Simulation summary

Calculations on Ir(CH2CHCH2)3* on H-precovered Ir(211), 5.5 H nm⁻² (slab cell with a surface area of 1.82 nm²) with rev-vdW-DF2 yield a shortest bond from adsorbate Ir to surface Ir of 2.73 Å, a shortest bond from adsorbate C to surface Ir of 2.08 Å, a shortest bond from adsorbate H to surface Ir of 1.97 Å, a longest C-C bond length within the adsorbate of 1.50 Å, a longest Ir-C bond length within the adsorbate of 2.27 Å and a C-H bond length within the adsorbate of 1.15 Å.